Computed values

DFT-HSE06 predicts that TiW₂TaSi₄ (Pmm2) (remark: doubtful: it includes the strain energy of another functional's geometry) has a formation energy of -0.23 eV per atom.
rSCAN predicts that Sn2BeCd3Se6 (P3m1) (remark: doubtful: it includes the strain energy of another functional's geometry) has a formation energy of -0.49 eV per atom.
DFT-r2SCAN predicts that Mn₂Ni₂PdCu (I4mm) has a formation energy of -0.22 eV per atom.
rVV10 gives C₁₂H₁₀CuN₁₂ (P-1) (+0.75% biaxial strain in the (001) plane) (remark: doubtful) a hole effective mass mh* harmonically averaged over directions of 3.914 m₀.